1. ZnSbAs (P3m1), on the lattice of HgSbAs: DFT-PBEsol (remark: doubtful) mean Fermi velocity 8.174 10⁵ m/s
2. Pd2MnGa intermetallic (Fm-3m, #225), at 20 GPa: DFT-r2SCAN mean Fermi velocity 7.740 10⁵ m/s, largest spin moment on one atom 3.968 μB
3. NbAu2 (P6/mmm), +1% biaxial strain in the (0001) plane: DFT-HSE06 (remark: doubtful) mean Fermi velocity 8.490 10⁵ m/s
4. B11 TiAg (P4/nmm, #129), +1.6% uniaxial strain along [110]: HLE17 (remark: doubtful) mean Fermi velocity 2.583 10⁵ m/s